α-calcium hydride / r2SCAN+rVV10 / total magnetic moment per atom 0.00 μB/atom
Hf2SiAsTe2 [P-4m2] / r2SCAN meta-GGA / total magnetic moment per atom 0.00 μB/atom
LiMg₃InTe₄ [P3m1, #156] / r2SCAN+rVV10 / total magnetic moment per atom 0.00 μB/atom
Cs₂GeBrCl₃ [Aem2, #39] / r2SCAN+rVV10 / total magnetic moment per atom 0.00 μB/atom
monoclinic InGaO₃ [C2/m, #12] / HSE06 hybrid DFT / total magnetic moment per atom 0.00 μB/atom
Sr₃N [P6₃/mcm, #193] / rev-vdW-DF2 / total magnetic moment per atom 0.00 μB/atom
TbPO4 [I41/amd] / r2SCAN meta-GGA (remark: 4f moments left out) / total magnetic moment per atom 0.00 μB/atom
CaNiO₃ [R3̄c, #167] / r2SCAN meta-GGA / total magnetic moment per atom 0.00 μB/atom
CsLaO₂ [P6₃/mmc, #194] / HSE06 hybrid DFT / total magnetic moment per atom 0.00 μB/atom
Zr₃Ir₃BeP₂ [P6̄2m, #189] / r2SCAN meta-GGA / total magnetic moment per atom 0.00 μB/atom
NaTl₂PO₄ [P2₁/m, #11] / r2SCAN meta-GGA / total magnetic moment per atom 0.00 μB/atom
NaAlF4 [Cmcm] / r2SCAN meta-GGA / total magnetic moment per atom 0.00 μB/atom
Ra₂MgCl₆ [I4/m, #87] / r2SCAN+rVV10 / total magnetic moment per atom 0.00 μB/atom
Sr₄Sb₂O [I4mm, #107] / r2SCANh / total magnetic moment per atom 0.00 μB/atom
BaPd2Al5 [Immm] / DFT (PBEsol) / total magnetic moment per atom 0.00 μB/atom
NaCl-type barium selenide / r2SCAN+rVV10 / total magnetic moment per atom 0.00 μB/atom